Simulation summary

[LDA] Al2Ga3N2PSb2 [Cm] (remark: doubtful: it includes the strain energy of another functional's geometry): energy of mixing from Ga3Al2N2P3 and Ga3Al2N2Sb3 in the Cm structure = 33.37 meV/atom